We ran r²SCAN on a Si vacancy near the interface of HfO2/SiO2 on Si0.5Ge0.5(001) strained to Si (7.4 Å into the Si0.5Ge0.5 from interface 1, the upper (001) face of Si0.5Ge0.5 against SiO2, at a site bonded to 4 Si) (remark: one site in one model; one charge is only metastable; the defect moves or rebonds away from this site; a nearby site is lower; a lower state of another sort isn't counted; its rebonding leaves an atom further out short of a bond; not converged with the cell's size; the same calculation in HSE06 missed its lab check) and found that its Et − Ev (+1/0), Si0.5Ge0.5 is 0.86 eV and its Et − Ev (-1/-2), Si0.5Ge0.5 is -0.79 eV.